Computed values

Compound, Space group, Functional, Remark, Result
Y2AsSe, P4/mmm, DFT-r2SCAN, -, wavelength (dip in reflectance) 690 nm; reflectance (dip in reflectance) 11 %
hexagonal MgIrB, "P6_222, #180", DFT-r2SCAN, "metallic, and in good metals electrons carry most of the heat", bulk over shear modulus 2.42; longitudinal sound speed 5.48 km/s; transverse sound speed 2.83 km/s; mean sound speed 3.17 km/s; Debye temperature 405 K; minimum lattice thermal conductivity 1.1 W/(m K)
orthorhombic Ho3ReO7, "C222_1, #20", r2SCAN shifted to the HSE06 gap, 4f levels left out, calculated onset above band gap 0.19 eV; onset of direct absorption at 10 per μm 3.17 eV; direct absorption at 589 nm 1.7 per μm; efficiency of an ideal solar cell 0.5 μm thick by direct absorption 16.0 %
triclinic C14H12ClNO2S, "P-1, #2", r2SCAN+rVV10, -, nearest neighbours (H–O) 1.00 Å; nearest neighbours (H–N) 1.02 Å; nearest neighbours (C–H) 1.08 Å; nearest neighbours (C–O) 1.24 Å; nearest neighbours (C–C) 1.38 Å; nearest neighbours (C–Cl) 1.75 Å